Calculated properties

[DFT-HSE06] monoclinic Ta2O5 in C2/m, under 12 GPa (remark: doubtful: two programs disagree under PBEsol): optical reflectivity at a wavelength of 589 nm = 12.77 %, 193 nm extinction coefficient = 0.929
[MN12-L] hexagonal WAu5 in P-62m, (0001) in-plane biaxial strain of +2.4%: optical reflectivity at a wavelength of 589 nm = 48.23 %, n(589 nm) = 3.871, 589 nm extinction coefficient = 2.487, n(193 nm) = 1.278, 193 nm extinction coefficient = 2.010
[r2SCAN+rVV10] TaReTe4 in Amm2: optical reflectivity at a wavelength of 589 nm = 36.55 %, n(589 nm) = 3.670, 589 nm extinction coefficient = 1.153, n(193 nm) = 1.561, 193 nm extinction coefficient = 2.152
[mBJ] ZnO in P3m1: optical reflectivity at a wavelength of 589 nm = 8.473 %, n(589 nm) = 1.821, 589 nm extinction coefficient = 0.000, n(193 nm) = 1.800, 193 nm extinction coefficient = 0.240 [experimental value: ZnO (zincite, P63mc): refractive index 2.013 (at 589 nm)]
[DFT-PBEsol] triclinic Sn2BiSbTe5 in P1: optical reflectivity at a wavelength of 589 nm = 68.29 %, n(589 nm) = 3.358, 589 nm extinction coefficient = 4.834, n(193 nm) = 1.441, 193 nm extinction coefficient = 1.881
[DFT-PBEsol] TiW2Mn in P4/nmm, +1.2% biaxial strain in the (001) plane: optical reflectivity at a wavelength of 589 nm = 59.54 %, n(589 nm) = 4.211, 589 nm extinction coefficient = 3.805, n(193 nm) = 1.038, 193 nm extinction coefficient = 3.044
[DFT-PBEsol] monoclinic Ag2YAsO4 in P2/m: optical reflectivity at a wavelength of 589 nm = 28.25 %, n(589 nm) = 2.837, 589 nm extinction coefficient = 1.046, n(193 nm) = 1.818, 193 nm extinction coefficient = 1.439
[G0W0+BSE] monoclinic GaBr2 in C2/m: optical reflectivity at a wavelength of 589 nm = 12.17 %, n(589 nm) = 2.071